Simulation summary

yttrium orthoaluminate perovskite, H interstitial by SCAN (remark: in a cell of 20 atoms) -> E$_{bind}$ (single H interstitial) -3.53 eV, excess volume of the cell with one added H atom over the pristine cell 3.8 Å³
Pd$_{2}$FeSc$_{6}$ (P$\bar{6}$2m, #189), H interstitial by r²SCAN -> E$_{bind}$ (single H interstitial) 0.44 eV, excess volume of the cell with one added H atom over the pristine cell -8.5 Å³, Δμ$_{tot}$ of the cell upon incorporation of a single H atom -0.80 μB
Ni$_{5}$Co (P4/mmm, #123), H interstitial by r²SCAN -> E$_{bind}$ (single H interstitial) -0.21 eV, excess volume of the cell with one added H atom over the pristine cell 2.1 Å³
Al$_{2}$InP$_{3}$ (Cc, #9), H interstitial by r²SCAN -> E$_{bind}$ (single H interstitial) -1.88 eV, excess volume of the cell with one added H atom over the pristine cell 5.9 Å³, Δμ$_{tot}$ of the cell upon incorporation of a single H atom 1 μB
Ir2BeSi (Fm-3m), interstitial H by r²SCAN -> E$_{bind}$ (single H interstitial) -1.84 eV, excess volume of the cell with one added H atom over the pristine cell 5.1 Å³, Δμ$_{tot}$ of the cell upon incorporation of a single H atom 0.36 μB
Pd$_{2}$RhCa$_{3}$Sr$_{3}$ (P$\bar{6}$2m, #189), H interstitial by r²SCAN -> E$_{bind}$ (single H interstitial) 0.81 eV, excess volume of the cell with one added H atom over the pristine cell 1.8 Å³, Δμ$_{tot}$ of the cell upon incorporation of a single H atom 0.00 μB
Al$_{2}$BeSiN$_{4}$ (I$\bar{4}$, #82), H interstitial by r²SCAN -> E$_{bind}$ (single H interstitial) -2.86 eV, excess volume of the cell with one added H atom over the pristine cell 5.5 Å³, Δμ$_{tot}$ of the cell upon incorporation of a single H atom 1 μB
Pd$_{2}$RuCa$_{6}$ (P$\bar{6}$2m, #189), H interstitial by r²SCAN -> E$_{bind}$ (single H interstitial) 1.06 eV, excess volume of the cell with one added H atom over the pristine cell 2.1 Å³, Δμ$_{tot}$ of the cell upon incorporation of a single H atom 0.00 μB
GaLiSiO$_{4}$ (Imma, #74), H interstitial by r²SCAN -> E$_{bind}$ (single H interstitial) -2.96 eV, excess volume of the cell with one added H atom over the pristine cell 3.0 Å³, Δμ$_{tot}$ of the cell upon incorporation of a single H atom 1 μB
gamma-silicon nitride, H interstitial by r²SCAN (remark: in a cell of 28 atoms, may include the filling of a band) -> E$_{bind}$ (single H interstitial) -3.48 eV
SnAl$_{2}$BeAs$_{4}$ (I$\bar{4}$, #82), H interstitial by r2SCAN+rVV10 (remark: may include the filling of a band) -> E$_{bind}$ (single H interstitial) -1.81 eV
Pd2InAl (P4/mmm), interstitial H by r²SCAN -> E$_{bind}$ (single H interstitial) -0.97 eV, excess volume of the cell with one added H atom over the pristine cell 4.9 Å³, Δμ$_{tot}$ of the cell upon incorporation of a single H atom 0.00 μB